| Compound | Symmetry | Case | Functional | Remark | Average carrier speed at the Fermi level [×10⁵ m/s] |
|---|---|---|---|---|---|
| SrPt2As2 | P21/c | r2SCAN structure, axes b < c < a | DFT (r2SCAN) | - | 3.96 |
| CuBaAs | #194 | structure optimized with r2SCAN | DFT (r2SCAN) | without dispersion, so weakly bound layers or chains may lie too far apart; its Fermi surface is small, so slight doping could change this greatly; it has a gap, or nearly one, in some functional, so may be no metal | 3.47 |